First-principles data

Task: estimate the ωB97M-V/SMD//B3LYP-D4 with no outer waters result for aqueous [Bi(C5H7O2)(H2O)6]²⁺ (square antiprismatic, singlet, ligand bound by 2 carbonyl O; ligand, in any protonation state: acetylacetonate).
Answer: lowest Wiberg bond order from Bi to the ligand's carbonyl O 0.37, highest Wiberg bond order from Bi to the ligand's carbonyl O 0.40, WBI_min(Bi–OH2) 0.13 and maximum Bi–OH₂ Wiberg bond index 0.23

Task: estimate the r²SCAN + Boltzmann transport with a constant relaxation time result for NbRu (P4/mmm) (r2SCAN structure) (remark: this method missed its lab check on Hall coefficients for a constant mean free path; the lattice has imaginary phonons at 295 K in one or more functionals; the mean Hall coefficient's sign depends on the scattering that is assumed).
Answer: low-field Hall coefficient R0 for H ∥ a at T = 295 K 0.369 ×10⁻¹⁰ m³/C, initial slope dρ_H/dB of the ordinary Hall resistivity at 295 K for B ∥ c (negative if electron-like) 0.745 ×10⁻¹⁰ m³/C and ordinary ⟨RH⟩ (295 K, B → 0, orientation average) 0.494 ×10⁻¹⁰ m³/C

Task: estimate the r²SCAN + T-matrix and Boltzmann transport result for an interstitial Li atom in indium phosphide (charge +1, no free-carrier scattering, 1e20 defects/cm³) (remark: this method missed its lab check on dopants that give free carriers; the defect's scattering is probably a little low).
Answer: κL at 200 K 63.4 W/(m K), κL at 400 K 31.3 W/(m K) and κL at 600 K 19.5 W/(m K)

Task: estimate the RPBE//r²SCAN+rVV10 result for the reaction N (adatom) + As (top layer) → N (top layer) + As (adatom) (an adatom's exchange into the top layer) on clean InAs(110) surface (1.57 nm² cell) (remark: not checked against measurements).
Answer: reaction energy (ΔE_rxn) 0.34 eV and reaction energy to the product at the most stable site found 0.04 eV